Simulation summary

When C8H15F3N4O4 (space group P21) is calculated with r2SCAN+rVV10, the electron effective mass me* along the b direction is 40 mₑ. We ran r2SCAN+U on RbLuFeO3 (space group Cmcm) and found that its conduction-band effective mass along c is 0.53 mₑ, its effective mass of electrons along the crystallographic a axis is 0.59 mₑ and its electron effective mass me* along the b direction is 0.60 mₑ. We ran r2SCAN+rVV10 on TaNbS4 (space group Pm) and found that its electron effective mass me* along the b direction is 1.1 mₑ, its electron effective mass at 8° from the a axis is 2.5 mₑ and its electron effective mass along a direction 8° from the reciprocal axis c* is 8.1 mₑ. When NaCeTiO4 (space group P4/nmm) is calculated with r2SCAN+U, the electron eff. mass (ab plane) is 0.67 mₑ. When orthorhombic BaSbO2At (space group Cmcm) is calculated with r2SCAN+rVV10, the conduction-band effective mass along c is 0.60 mₑ, the electron effective mass me* along the b direction is 0.76 mₑ and the effective mass of electrons along the crystallographic a axis is 0.95 mₑ. When trigonal ordered CuGa0.5Al0.5O2 (space group P-3m1) is calculated with r2SCAN, the electron eff. mass (ab plane) is 0.70 mₑ and the conduction-band effective mass along c is 0.45 mₑ. When monoclinic YMnO3 (space group P21/m) is calculated with r2SCAN+U, the electron effective mass me* along the b direction is 0.39 mₑ and the electron m* at 3° relative to the c axis is 15 mₑ. We ran r2SCAN on Pb4MnSb6S14 (space group P21/c) and found that its electron effective mass at 2° from the a axis is 0.25 mₑ, its electron effective mass along a direction 2° from the reciprocal axis c* is 1.9 mₑ and its electron effective mass me* along the b direction is 2.5 mₑ. When EuBr2 (space group P-3m1) is calculated with r2SCAN+rVV10, the electron eff. mass (ab plane) is 0.56 mₑ and the conduction-band effective mass along c is 1.3 mₑ. We ran r2SCAN+rVV10 on rhombohedral KNa2IrCl6 (space group R3) and found that its electron eff. mass (ab plane) is 8.3 mₑ and its conduction-band effective mass along c is 7.8 mₑ. We ran r2SCAN+rVV10 on monoclinic FrAg2AuS2 (space group C2/m) and found that its effective electron mass at 6° to the [101] direction is 0.34 mₑ, its electron effective mass me* along the b direction is 0.52 mₑ and its effective electron mass at 29° to the [10−1] direction is 0.62 mₑ. We ran r2SCAN on tetragonal Cs2RbCa2F7 (space group I4/mmm) and found that its electron eff. mass (ab plane) is 0.48 mₑ and its conduction-band effective mass along c is 0.60 mₑ. When orthorhombic Sr2Si2O5(OH)2·H2O (space group Fdd2) is calculated with r2SCAN, the electron effective mass me* along the b direction is 0.46 mₑ, the effective mass of electrons along the crystallographic a axis is 0.47 mₑ and the conduction-band effective mass along c is 0.47 mₑ. When monoclinic K2Co(SeO4)2·6H2O (space group P21/c) is calculated with r2SCAN+U, the effective mass of electrons along the crystallographic a axis is 0.61 mₑ, the out-of-plane (⊥ ab) electron effective mass m* is 0.64 mₑ and the electron effective mass me* along the b direction is 0.66 mₑ. When monoclinic Ac2CdTcO6 (space group C2/m) is calculated with r2SCAN, the effective electron mass at 26° to the [101] direction is 2.1 mₑ, the electron effective mass me* along the b direction is 3.2 mₑ and the effective electron mass at 9° to the [10−1] direction is 3.5 mₑ. We ran r2SCAN+rVV10 on trigonal KSrBiCl6 (space group P-31c) and found that its electron eff. mass (ab plane) is 3.7 mₑ and its conduction-band effective mass along c is 8.5 mₑ.